First-principles data

When an ordered monolayer of the phosphonic acid C8H19O3P (R-PO(OH)2 → RPO3H* + ½ H2, R = octyl) on pristine (0001) facet of Re (4.36 molecules/nm², 2 per cell) is calculated with rev-vdW-DF2, the number of gauche defects in the chains is 0 per cell, the mean count of surface attachment bonds is 3 per molecule and the average O–Re bond length (molecule–surface) is 2.29 Å.
We ran rev-vdW-DF2 on an ordered monolayer of the aminosilane C8H21NSi (O-H* + R-SiMe2(NMe2) → O-SiMe2R* + HNMe2, R = butyl) on Si(111), with one OH on each top Si atom (2.61 molecules/nm², 1 per cell) and found that its number of gauche defects in the chains is 0 per cell, its mean count of surface attachment bonds is 1 per molecule and its Si(molecule)–O(surface) bond length is 1.68 Å.
We ran rev-vdW-DF2 on an ordered monolayer of the carboxylic acid C11H5F17O2 (R-COOH → RCOO* + ½ H2, R = 1H,1H,2H,2H-perfluorodecyl) on unmodified NiAl (110) surface (2.47 molecules/nm², 2 per cell) and found that its number of gauche defects in the chains is 0 per cell, its mean count of surface attachment bonds is 2 per molecule and its average O–Al bond length (molecule–surface) is 1.90 Å.
When an ordered monolayer of the phosphonic acid C12H27O3P (R-PO(OH)2 → RPO3H* + ½ H2, R = dodecyl) on bare θ-TaN(0001), ending in Ta (3.36 molecules per nm², 1 per cell) is calculated with rev-vdW-DF2 (remark: a packing that reacted further is lower, so the layer may not last), the number of gauche defects in the chains is 0 per cell, the mean count of surface attachment bonds is 3 per molecule and the average O–Ta bond length (molecule–surface) is 2.27 Å.
When an ordered monolayer of the carboxylic acid C12H24O3 (R-COOH → RCOO* + ½ H2, R = 11-hydroxyundecyl) on unmodified TiN (100) surface (3.2 molecules/nm², 2 per cell) is calculated with rev-vdW-DF2, the number of gauche defects in the chains is 0 per cell, the mean count of surface attachment bonds is 2 per molecule and the average O–Ti bond length (molecule–surface) is 2.08 Å.
We ran rev-vdW-DF2 on an ordered monolayer of the sulfonic acid C8H18O3S (R-SO3H → RSO3* + H*, R = octyl, H* on a surface anion) on bare tetragonal SrTiO3(001), SrO-ended (4.95 molecules/nm², 3 per cell) and found that its number of gauche defects in the chains is 0 per cell, its mean count of surface attachment bonds is 3.67 per molecule and its average O–Sr bond length (molecule–surface) is 2.70 Å.
When an ordered monolayer of the aminosilane C14H16F17NSi (O-H* + R-SiMe2(NMe2) → O-SiMe2R* + HNMe2, R = 1H,1H,2H,2H-perfluorodecyl) on hydroxylated α-Al2O3(1-102) with terminal and bridging OH densities of 4.1 and 4.1 nm⁻² respectively (2.05 molecules/nm², 1 per cell) is calculated with rev-vdW-DF2, the number of gauche defects in the chains is 0 per cell, the mean count of surface attachment bonds is 1 per molecule and the Si(molecule)–O(surface) bond length is 1.65 Å.
When an ordered monolayer of the silanetriol C12H28O3Si (O-H* + R-Si(OH)3 → O-Si(OH)2R* + H2O, R = dodecyl) on hydroxylated rutile SnO2(110), with 4.7 terminal OH and 4.7 bridging OH per nm² (3.11 molecules per nm², 2 per cell) is calculated with rev-vdW-DF2 (remark: sensitive to the slab's thickness; the silanes aren't cross-linked), the number of gauche defects in the chains is 0 per cell, the mean count of surface attachment bonds is 1 per molecule and the average Si–O bond length (molecule–surface) is 1.65 Å.
When an ordered monolayer of the thiol C8H18S (R-SH → RS* + ½ H2, R = octyl) on unmodified ZrN (100) surface (4.77 molecules/nm², 1 per cell) is calculated with rev-vdW-DF2, the number of gauche defects in the chains is 0 per cell, the mean count of surface attachment bonds is 2 per molecule and the average S–Zr bond length (molecule–surface) is 2.73 Å.
When an ordered monolayer of the sulfonic acid C8H18O3S (R-SO3H → RSO3* + ½ H2, R = octyl) on bare Al(111) (4.84 molecules per nm², 1 per cell) is calculated with rev-vdW-DF2, the number of gauche defects in the chains is 0 per cell, the mean count of surface attachment bonds is 2 per molecule and the average O–Al bond length (molecule–surface) is 1.98 Å.
We ran rev-vdW-DF2 on an ordered monolayer of the carboxylic acid C7H5F9O2 (R-COOH → RCOO* + H*, R = 1H,1H,2H,2H-perfluorohexyl, H* on a surface anion) on unmodified HfO2(001) in the monoclinic phase (1.9 molecules/nm², 1 per cell) (remark: includes a rearrangement of the surface) and found that its number of gauche defects in the chains is 0 per cell, its mean count of surface attachment bonds is 2 per molecule and its average O–Hf bond length (molecule–surface) is 2.17 Å.
When an ordered monolayer of the amine C4H11N (R-NH2 → RNH2*, R = butyl) on pristine (111) facet of Pt (5 molecules/nm², 1 per cell) is calculated with rev-vdW-DF2, the number of gauche defects in the chains is 0 per cell, the mean count of surface attachment bonds is 1 per molecule and the N(molecule)–Pt(surface) bond length is 2.16 Å.